Calculated properties

When an O atom (bonded to 2 Ga and 2 Zn; 2.54 Å from the defect) at an O vacancy holding one H (charge +1; as H on metal; the missing O was bonded to 2 In, 1 Ga and 1 Zn; nearest metals In at 2.1 Å, Zn at 2.2 Å, Ga at 2.2 Å, In at 2.8 Å and Ga at 3.3 Å) in non-crystalline InGaZnO4 formed by cooling at 3 kelvin per picosecond is calculated with LAK on r²SCAN geometries (remark: such values missed their lab check; a learned potential made the glass; includes a lasting rearrangement of the glass), the ¹⁷O QCC (C_Q) is 2.63 MHz.
We ran r²SCAN+rVV10 on monoclinic (P21/c) HfO2 with Mo on 6.25% of the cation sites and compensating vacancies on 3.12% of the cation sites (stress-free, one quasi-random Hf29Mo2O64 cell) and found that its effective coordination number around Mo is 4.9, its d_mean(Mo), bond length is 1.898 angstrom, its effective coordination number around Hf is 6.7, its d_mean(Hf), bond length is 2.123 angstrom, its effective coordination number around O is 3.3 and its d_mean(O), bond length is 2.105 angstrom.
When a Si_i center in β-silicon nitride (charge +3, spin 1/2, about Cs symmetry, nucleus: N with 3 Si at 1.74 to 1.76 Å, 1.74 Å from the atom with the most spin) is calculated with DD-PBE0 on HSE06 geometries, the ¹⁴N isotropic hyperfine coupling constant is 10.5 MHz, the nitrogen-14 anisotropic hyperfine parameter (A∥ − a)/2 is 8.27 MHz, the e²Qq/h (¹⁴N) is -1.71 MHz and the net spin within the atom's Voronoi cell is 0.143 electrons.
When Al replacing Si at the coincidence heterointerface of the tetragonal polymorph of MoSi2, (110) face, and the Ti-terminated (111) face of TiN (most stable solute position, Γ = 1/0.71 atoms/nm², 4:9 interface supercell, twisted by 0.1°, TiN lattice strained 0.9% and 0.6%) is calculated with DFT-r2SCAN (remark: an idealized interface, with no sites tried inside the TiN), the shortest Al–Si interatomic distance involving the solute is 2.59 angstrom, the shortest Al–Mo interatomic distance involving the solute is 2.64 angstrom, the shortest Al–Ti interatomic distance involving the solute is 2.75 angstrom, the shortest Al–N interatomic distance involving the solute is 3.52 angstrom, the atoms-in-molecules (AIM) charge of the Al solute atom is 1.43 e and the Hirshfeld spin moment of the Al solute is 0.00 μB.
We ran rev-vdW-DF2//r²SCAN+rVV10 on a full inhibitor layer of trimethoxy(phenyl)silane (bound by SiPh(OMe)3 → SiC9H13O3* + ½ H2) on clean Cu(111) (2.0 molecules per nm² in a 1.48 nm² surface cell) (remark: r2SCAN+rVV10 missed its lab check on layers' densities and losses; the full layer is unfavourable at 200 °C and 100 Pa; this layer may not form) and found that its total reaction energy of the layer divided by its number of molecules is 0.09 eV and its reaction energy for re-adsorption of the most weakly bound molecule is 0.16 eV.
We ran PBE0-D3(BJ)//ωB97X-D3(BJ) on the gas-phase electron–SiHClBrI collision process yielding the SiHBrI⁺ fragment ion, a neutral Cl atom and 2 free electrons (remark: not checked against measurements) and found that its reaction threshold energy from thermochemistry at 0 K is 12.01 eV.
We ran HSE06 ΔSCF on r²SCAN+rVV10 geometries on a surface Si atom (bonded to H and 2 Si, and to C of the adsorbate; 0.1 Å below the adsorbate-free surface's top heavy atom) beside reacted InMe3 (split into CH3In (on Ge) and 2 × CH3 (on Si)) on dimerized (100) surface of Si0.5Ge0.5 with (2×1) periodicity and one hydrogen atom adsorbed on each dimer atom (0.82 nm⁻² coverage) (remark: its lab check passed, but had no case like this; one random arrangement of the alloy; other products may be lower) and found that its Si 2p3/2 BE (vs. E_vac of the adsorbate-free surface, one-point calibration to experiment) is 104.31 eV and its XPS chemical shift of Si 2p3/2 from the substrate component is 0.31 eV.
When F on O's site next to interstitial H in monoclinic HfO2 in P21/c (in its lowest form at each charge) is calculated with DD-r²SCAN (remark: the pair may not be bound; not checked against measurements), the lowest of the three principal elastic dipole components, charge +2, Fermi level pinned to the VBM (positive = lattice dilation) is -5.5 eV, the middle principal elastic dipole moment at charge +2, Fermi level at VBM (sign convention: positive expands the crystal) is 1.4 eV and the maximum eigenvalue of the elastic dipole tensor Pij for q = +2 and EF = E_VBM (positive = expansive) is 9.1 eV.
We ran RPBE//rev-vdW-DF2 on O2 adsorbed on Si-terminated ZrSi2(021) (axes c < a < b) (remark: the same calculation in rev-vdW-DF2 missed its lab check on binding energies; some starts fell apart, so it may be short-lived) and found that its ΔG_ads (harmonic approximation, 200 °C, 10 Pa) is -1.01 eV, its ΔG_ads (harmonic approximation, 300 °C, 10 Pa) is -0.77 eV and its ΔG_ads (harmonic approximation, 400 °C, 10 Pa) is -0.53 eV.
When a pair of neutral Fe and Re atoms in vacuum (interaction energy as a fraction of the bare internuclear repulsion, lowest state identified) is calculated with scalar-relativistic r²SCAN (remark: not checked against measurements), the interatomic screening function at 0.3 Å separation is 0.114, the interatomic screening function at 0.35 Å separation is 0.0880, the interatomic screening function at 0.4 Å separation is 0.0679, the interatomic screening function at 0.45 Å separation is 0.0532, the interatomic screening function at 0.5 Å separation is 0.0423 and the interatomic screening function at 0.6 Å separation is 0.0273.
When the gas-phase dissociative electron attachment e⁻ + GeH3(OMe) → GeH2(OMe) + H⁻ is calculated with r²SCAN-D4//ωB97X-D3(BJ) (remark: not checked against measurements), the reaction threshold energy from thermochemistry at 0 K is 2.69 eV.
When the gas-phase reaction WHBr4 → WBr3 + HBr is calculated with ωB97M(2)//PBE0-D3(BJ) (remark: not checked against measurements), the reaction enthalpy ΔHr at T = 298 K is 149.0 kJ mol⁻¹.
When HfCl4 adsorbed on a full inhibitor layer of butanethiol (bound by BuSH → C4H9S* + H*; 2.5 per nm²), less one molecule per cell, on clean TiC(100) surface (10 Pa gas pressure, 1.21 nm² cell) is calculated with transition-state theory on r²SCAN+rVV10 (remark: not checked against measurements; with estimated vibrations), the log10 θeq of the intact molecule at 250 °C, neglecting reactions is 0.0.
When gaseous TeOF (name: fluorooxotellurium) is calculated with binary-encounter-Bethe (BEB) theory on Hartree-Fock orbitals with an ωB97M-V threshold (remark: not checked against measurements), the total electron-impact ionization cross section at 70 eV is 6.07 Å², the total electron-impact ionization cross section at 100 eV is 6.09 Å², the total electron-impact ionization cross section at 200 eV is 5.09 Å², the total electron-impact ionization cross section at 500 eV is 3.13 Å² and the total electron-impact ionization cross section at 1000 eV is 1.93 Å².
We ran DFT-HSE06 on the peroxide state of self-trapped holes (charge +2) in amorphous In-Zn oxide with cation ratio In:Zn = 1:5 (on atoms within a few Å of an O site at the top of the valence band, originally bonded to Zn at 1.90 Å, Zn at 1.98 Å, Zn at 1.98 Å, Zn at 2.18 Å, Zn at 2.29 Å) (remark: a learned potential made the glass; not checked against measurements, and a related check on crystals missed; one site in one model) and found that its E_CBM - E(+2/0) is 1.36 eV and its E(+2/0) - E_VBM is 0.59 eV.
When the reaction Al(C2H5)F* → AlF* + C2H5* on Al/Rh-terminated RhAl(110) is calculated with harmonic transition-state theory on RPBE//rev-vdW-DF2, the 200 °C forward rate constant, log10(k/s⁻¹) is 4.1, the 300 °C forward rate constant, log10(k/s⁻¹) is 5.6, the 400 °C forward rate constant, log10(k/s⁻¹) is 6.6 and the lg(k_rev/s⁻¹) at 300 °C, site-normalised, unit coverages is 7.5.
We ran HSE06 (relaxed in HSE06) on one Cl atom replacing one O atom in amorphous In-Ga-Zn oxide (In:Ga:Zn atomic ratio 5:1:3) (at EF = E_CBM, against ½Cl2 and ½O2) (remark: a learned potential made the glass; not checked against measurements; some sites trap no further electrons) and found that its σ(E_f) over sites, q = +1 is 0.81 eV.
When the reaction C5HF6O2* + H2O → Hhfac + OH* at a full inhibitor layer of hexafluoroacetylacetone (enol) (bound by Hhfac → C5HO2F6* + ½ H2; 2.5 per nm²) on clean Ru(0001) (1.57 nm² periodic slab model) is calculated with RPBE//r²SCAN+rVV10 (remark: r2SCAN+rVV10 missed its lab check on layers' densities and losses; includes a rearrangement of the surface), the energy barrier with respect to the adsorbed state is 1.07 eV.
We ran PBE0-D3(BJ) on r²SCAN+rVV10 geometries on the reaction Al-O + H2O → Al-OH + H-O of one molecule with one Al-O bond in Al2SiO5 (amorphous) (for the bond with the lowest-energy transition state found) (remark: barely checked against measurements; a learned potential made the glass; probably about 0.2 eV too low, to judge by coupled cluster on molecules; the search is unsure in glasses with a metal; a higher saddle may lie on the way) and found that its E_act with respect to the molecule's most favorable state next to the bond is 0.50 eV.
We ran DFT-HSE06 on wurtzite AlN co-doped with Zn (12.5% of cation sites) and Si (12.5% of cation sites) (zero stress, one Al36Zn6Si6N48 special quasirandom structure (SQS)) (remark: the same calculation in r2SCAN+rVV10 missed its lab check) and found that its ε∞,⊥ is 4.30 and its high-frequency dielectric constant parallel to the c axis is 4.49.
When a suspended 1.72 nm diameter [110]-oriented nanowire of platinum in Fm-3m (periodic cell containing 43 atoms) is calculated with DFT-PBEsol (remark: not checked against measurements), the excess energy with respect to bulk at 0 K is 0.453 eV per atom and the excess energy per unit nominal surface area at 0 K is 2.08 J m⁻².
When the reaction C3H9OSi* + H* → C3H10OSi at a full inhibitor layer of (diethylamino)trimethylsilane (bound by SiMe3(NEt2) + H* → SiC3H9* + C4H11N; 2.7 per nm²) on amorphous Al2O3 with 7.2 OH per nm² (1.11 nm² cell) is calculated with r²SCAN+rVV10 (remark: this method missed its lab check on layers' densities and losses; one patch of a glass that a learned potential made; the slab has a lower form), the activation energy (E_act) is 0.47 eV, the reaction energy with products adsorbed is 0.30 eV, the overall reaction energy to the desorbed, non-interacting products is 1.41 eV and the byproduct desorption energy, E_des is 1.11 eV.
When an added gallium atom in amorphous SiOₓ at x = 1.5 (electron chemical potential at midgap) is calculated with r²SCAN+rVV10 on r²SCAN geometries (remark: not checked against measurements; the glass is a bond-switching model), the energetically favoured charge state is 1 e.
We ran r²SCAN+rVV10 on a single Cu adatom on one layer of pseudomorphic Nb on Mo(110) (remark: the added element's arrangement is assumed) and found that its nearest Nb neighbor distance in the transition-state geometry of the most favorable hop is 2.54 angstrom, its adatom z coordinate at the saddle point of the easiest hop, with the clean surface's topmost atom at z = 0 is 2.09 angstrom, its Bader charge at the saddle point of the lowest-barrier hop is -0.41 e and its abs(ms) of the adatom from Hirshfeld partitioning, saddle point of the lowest-barrier hop is 0.00 μB.